DFT results

[DFT (r2SCAN)] CaIn2O4 (space group Fd-3m): strongest infrared line = 348 cm-1, strongest infrared line's intensity = 3096 km/mol, total infrared intensity = 4222 km/mol, highest polar longitudinal frequency = 588 cm-1
[DFT (r2SCAN)] zinc-blende BP: band gap at 300 K in r2SCAN = 1.30 eV [experiment: band gap 2.0 eV (zinc blende)]